DFT results

r²SCAN+rVV10 predicts that the reaction Ge-Se + CH3OH → Ge-OCH3 + H-Se of one molecule with one Ge-Se bond in glassy GeSe (at one 2.36 Å bond picked for a low transition state, with the attacked Ge bonded to 4 Se, and the leaving Se to 2 Ge at an angle of 97° to the bond, at the transition state) (remark: a learned potential made the glass; a higher saddle may lie on the way) has a net atomic charge on the attacked Ge (Bader) of 1.26 e, a net Bader charge on the departing Se of -0.55 e, a Bader charge on the O atom of the molecule of -1.16 e and an atoms-in-molecules (AIM) net charge of the transferred hydrogen of 0.34 e.